Calculated properties

Within r2SCAN, Au3Rb2KCs3I3 (Cm, no. 8) (remark: doubtful) is found to have a hole conductivity effective mass (directional harmonic mean) of 6.764 m0. Within rVV10, SnTlF3 (R-3, no. 148) is found to have a hole conductivity effective mass (directional harmonic mean) of 2.798 m0, a Hill-averaged shear modulus G_H of 3.87 GPa, a Young's modulus (Voigt–Reuss–Hill average) of 11.03 GPa, an elastic constant C11 of 34.29 GPa and an elastic constant C12 of 30.37 GPa.